| crystal | space group | method | result |
|---|---|---|---|
| ZnFeSnF6 | C2 | r²SCAN+U | mean net atomic charge of Zn from Bader analysis 1.51 e; mean net atomic charge of Fe from Bader analysis 1.59 e; mean net atomic charge of Sn from Bader analysis 1.70 e; mean net atomic charge of F from Bader analysis -0.80 e |
| orthorhombic LaPd5Ga2 | Immm | r2SCAN | imaginary part of the interband dielectric function at 3 eV 11; imaginary part of the interband dielectric function at 5 eV 5.3 |